Computed values

| Formula | Symmetry | Case | Functional | Theoretical lowest direct bandgap [eV] |
|---|---|---|---|---|
| Li4NH | I41/a | (001) surface, 12.3 Å film | r2SCAN | 1.458 |